When the aqueous-phase scission of the Si-O linkage by H3PO4 in the Si(CH3)2(OH)-OSi(OH)3 cluster representing a low-κ SiCOH dielectric (3 further explicit waters, etchant at 1 mol/L, direct path with no adduct) is calculated with LC-ωPBE-D3(BJ)/SMD//B3LYP-D4 (remark: this method missed its lab check), the Gibbs energy of activation Δ‡G at 25 °C referenced to the separated reactants (Si–O bond making and breaking, 2 hydrogen transfers) is 93.8 kJ mol⁻¹ and the free energy of the product complex with respect to the isolated reactants at 25 °C is 19.2 kJ mol⁻¹. When the layered Ruddlesden-Popper perovskite Ba3Ti2O7 ((001) film at -2% biaxial strain, space group I4/mmm, the ideal Ruddlesden-Popper cell's axes a ≤ b) is calculated with PBEsol on r²SCAN+rVV10 geometries (remark: this method missed its lab check), the ion-clamped dielectric constant in the a direction is 5.86, the clamped-ion permittivity along the b axis is 5.86 and the optical dielectric constant along the c axis is 5.43. When the reaction AlCl3(g) → AlCl2* + Cl* (dissociative adsorption) at two neighbouring atoms of a step's edge (bare C and bare C) on otherwise H-covered 4H-SiC(0001) with bilayer steps (2.62 nm² cell) is calculated with rev-vdW-DF2//r²SCAN+rVV10 (remark: not checked against measurements), the energy of the product relative to the separated reactants is -1.86 eV. When the reaction O-H* + GeH4 → O-GeH3* + H2 on methylated a-SiO2 slab modeling SiOCH, bearing 2.8 Si-CH3 groups and 1.4 OH groups per nm² (1.45 nm² cell) is calculated with HSE06-D3(BJ)//r²SCAN+rVV10 (remark: not checked against measurements; one patch of a glass that a learned potential made; the slab may have a lower form), the reaction energy to the adsorbed products, relative to the separated reactants is -0.36 eV, the reaction energy from the separated reactants to the separated products is -0.28 eV and the desorption energy E_des of the gas-phase product is 0.08 eV. When adsorbed W(CO)6 on the Si0.5Ge0.5(100)-2×1 surface with singly H-terminated dimers (one H per dimer atom) (coverage 0.82 per nm², intact) is calculated with ωB97M-V//r²SCAN+rVV10 (remark: not checked against measurements; one random arrangement of the alloy), the electronic adsorption energy ΔE_ads, exothermic negative is -0.53 eV. We ran LAK + Boltzmann transport with a constant mean free path on orthorhombic Pt2Ga [Pmma, No. 51] (r2SCAN structure, axes b < c < a) (remark: the same calculation in r2SCAN missed its lab check) and found that its ordinary low-field Hall coefficient R_H for B ∥ a at 295 K (negative for electrons) is -11.6 ×10⁻¹⁰ m³/C, its low-field Hall coefficient R_0 for H ∥ b at T = 295 K is -27.3 ×10⁻¹⁰ m³/C, its low-field ordinary Hall coefficient R_H at 295 K for B ∥ c is 8.88 ×10⁻¹⁰ m³/C and its ordinary R_H at 295 K (low-field limit, directional average, negative if electron-like) is -10.0 ×10⁻¹⁰ m³/C. We ran scalar-relativistic PBE0 on the isolated neutral C–Mn diatomic system (lowest electronic state found, relative to the separate atoms) (remark: not checked against measurements) and found that its interaction potential at an internuclear distance of 0.1 Å is 10763.7 eV, its interaction potential at an internuclear distance of 0.125 Å is 7518.7 eV, its interaction potential at an internuclear distance of 0.15 Å is 5497.3 eV, its interaction potential at an internuclear distance of 0.2 Å is 3169.4 eV, its interaction potential at an internuclear distance of 0.25 Å is 1956.8 eV and its interaction potential at an internuclear distance of 0.3 Å is 1281.1 eV. We ran TASK on r²SCAN+rVV10 geometries on a short-circuited TiN(111)/Al0.67Sc0.33N(0001)/TiN(111) capacitor with a wurtzite film and Ti-terminated electrodes (8 cation planes thick, ordered alloy with zigzag chains of the rarer cation, rock-salt TiN strained to fit the film, abrupt single-domain model, with 1/3 N removed for each outermost cation at its top interface, polarized toward the top interface) (remark: not checked against measurements; the electrode is strained by up to 5.6%) and found that its through-thickness electric field in the film (positive along P, negative against it) is 0.1 MV/cm. We ran r²SCAN+rVV10 on wurtzite AlN with Ga on 16.7% of the cation sites and Gd on 16.7% of the cation sites (stress-free, one quasi-random Al32Ga8Gd8N48 cell) and found that its average Born dynamical charge of N transverse to the c axis is -2.71 e and its mean BEC of N along c is -2.83 e. When the gas-phase reaction YCl3 + NH3 → YCl2(NH2) + HCl is calculated with r²SCAN-D4//PBE0-D3(BJ) (remark: not checked against measurements), the ΔH_rxn at 298 K is 110.6 kJ mol⁻¹. We ran RPBE on the Si vacancy on Si-terminated A15 Mo3Si(210) (ideal cut, lowest-energy termination) (remark: not checked against measurements; this ideal face wouldn't be stable in equilibrium) and found that its E_f^eff at 300 °C (relative to stoichiometric bulk) is 1.83 eV. We ran HSE06 on interstitial hydrogen in amorphous gallium zinc oxide (Ga:Zn = 2:1) (168-atom sample no. 4, Fermi level at the conduction band minimum, against ½H2) (remark: a learned potential made the glass; not checked against measurements; includes a lasting rearrangement of the glass) and found that its formation energy of a hydroxyl with two nearby trapped electrons at the most stable site in charge state -1 is 0.03 eV. We ran scalar-relativistic CCSD(T) on the isolated neutral B–Te diatomic system (lowest electronic state found, classical scattering by the repulsive part of the potential, by centre-of-mass energy) (remark: not checked against measurements) and found that its MTCS at 100 eV is 2.81 Å², its MTCS at 300 eV is 1.54 Å², its MTCS at 1000 eV is 0.709 Å² and its MTCS at 3000 eV is 0.298 Å². We ran HSE06 ΔSCF on r²SCAN geometries on a Zn atom (neighbours O at 1.89, 1.98 and 2.01 Å; H at 1.72 Å; nearest metal Ga at 3.12 Å; 1.72 Å from the defect) at an O vacancy holding two H (charge 0; as two H on metals; the missing O was bonded to 1 In, 1 Ga and 2 Zn; nearest metals Zn at 1.9 Å, Ga at 1.9 Å, Zn at 2.2 Å, In at 2.8 Å and Ga at 3.4 Å) in a-InGaZnO (In:Ga:Zn = 3:1:2) (remark: not checked against measurements; a learned potential made the glass) and found that its Zn 2p chemical shift in binding energy, referenced to the average of all Zn sites in the defect-free film is -0.05 eV. When interstitial B at the Σ11 (113)[1-10] symmetric tilt grain boundary in fluorite CoSi2 (most stable interstitial site, one solute atom per 0.94 nm²) is calculated with r²SCAN (remark: not checked against measurements), the E_seg relative to a bulk CoSi2 interstitial site (negative = bound) is -1.56 eV. We ran r²SCAN on a Zn atom (bonded to 3 O; to 4 O without the defect; 3.26 Å from the defect) at an O vacancy holding two H (charge +2; as one H on metal and a hydroxyl; the missing O was bonded to 2 In and 1 Zn; nearest metals In at 2.0 Å, Zn at 2.5 Å, Zn at 2.8 Å, Zn at 3.7 Å and Ga at 4.0 Å) in low-density amorphous InGaZnO4 (4.75 g/cm³) (remark: not checked against measurements; a learned potential made the glass; includes a lasting rearrangement of the glass; without the cell's charged background, about 0.2 eV higher per unit of positive charge; with the core hole its sign may differ) and found that its Zn 1s binding energy shift in the initial-state approximation, relative to the Zn mean in the pristine film is 0.77 eV and its change in the atom's initial-state Zn 1s binding energy on introducing the defect is 1.05 eV.